Task: estimate the r²SCAN+rVV10 result for Zn-Hf codoped zincblende AlN with 8.33% and 8.33% of the cations replaced, respectively (zero pressure, one Al₄₀Zn₄Hf₄N₄₈ SQS).
Answer: effective coordination number of N 3.9 and mean bond length of N 1.912 Å

Q: What does rev-vdW-DF2 give for COH(ads) → OH(ads) + C(ads) on Si-terminated TaSi₂(10-12)?
A: The C-O distance in the transition state (breaking bond) is 1.89 Å, the magnitude of the transition state's imaginary frequency (rigid slab) is 388 cm-1, the net Bader charge on the adsorbate in the transition state is -2.21 e and the zero-point correction to the forward barrier is -0.03 eV.